tetragonal Nb5In (P4/mmm); DFT (PBEsol); elastic constant C33 233.2 GPa; elastic constant C44 40.66 GPa; ν_VRH 0.360; v_L (polycrystal) 5.143 km s⁻¹; v_t (polycrystal) 2.407 km s⁻¹; Debye temperature from elastic constants 307.3 K
CdSn3Se4 (P4/mmm); DFT (PBEsol); elastic constant C33 139.5 GPa; elastic constant C44 15.13 GPa; ν_VRH 0.294; v_L (polycrystal) 3.833 km s⁻¹; v_t (polycrystal) 2.071 km s⁻¹; Debye temperature from elastic constants 234.2 K
tetragonal MgLa4Cu (P4/mmm); DFT (PBEsol); elastic constant C33 29.07 GPa; elastic constant C44 26.79 GPa; ν_VRH 0.270
hexagonal TaW2 (P63/mmc); DFT (r2SCAN); elastic constant C33 391.1 GPa; elastic constant C44 71.60 GPa; ν_VRH 0.347; v_L (polycrystal) 4.707 km s⁻¹; v_t (polycrystal) 2.278 km s⁻¹; Debye temperature from elastic constants 294.6 K
tetragonal HfTe (P4/nmm); r²SCAN+rVV10; elastic constant C33 41.21 GPa; elastic constant C44 29.93 GPa; ν_VRH 0.222
hexagonal Pd6InSb (P-6m2); DFT (r2SCAN); elastic constant C33 254.9 GPa; elastic constant C44 24.47 GPa; ν_VRH 0.383; v_L (polycrystal) 4.389 km s⁻¹; v_t (polycrystal) 1.913 km s⁻¹; Debye temperature from elastic constants 255.0 K
BaLa2Co (P-3m1); DFT (r2SCAN); elastic constant C33 28.91 GPa; elastic constant C44 5.13 GPa; ν_VRH 0.351; v_L (polycrystal) 2.381 km s⁻¹; v_t (polycrystal) 1.140 km s⁻¹; Debye temperature from elastic constants 114.6 K
ZrCoGe (P4/nmm); DFT (PBEsol); elastic constant C33 295.4 GPa; elastic constant C44 81.18 GPa; ν_VRH 0.271; v_L (polycrystal) 5.946 km s⁻¹; v_t (polycrystal) 3.334 km s⁻¹; Debye temperature from elastic constants 445.1 K
BaCuO2 (P4/mmm); DFT (PBEsol); elastic constant C33 174.6 GPa; elastic constant C44 54.37 GPa; ν_VRH 0.271; v_L (polycrystal) 5.435 km s⁻¹; v_t (polycrystal) 3.046 km s⁻¹; Debye temperature from elastic constants 412.0 K
Hf5In (P4/mmm); DFT (PBEsol); elastic constant C33 163.2 GPa; elastic constant C44 68.04 GPa; ν_VRH 0.292; v_L (polycrystal) 3.647 km s⁻¹; v_t (polycrystal) 1.976 km s⁻¹; Debye temperature from elastic constants 236.1 K
trigonal TiZrO (P3m1); hybrid DFT (HSE06); elastic constant C33 340.7 GPa; elastic constant C44 116.3 GPa; ν_VRH 0.245; v_L (polycrystal) 7.434 km s⁻¹; v_t (polycrystal) 4.319 km s⁻¹; Debye temperature from elastic constants 593.0 K
tetragonal Mg2Hf2Ti (I4/mmm); DFT (PBEsol); elastic constant C33 100.2 GPa; elastic constant C44 56.21 GPa; ν_VRH 0.251; v_L (polycrystal) 4.202 km s⁻¹; v_t (polycrystal) 2.421 km s⁻¹; Debye temperature from elastic constants 291.5 K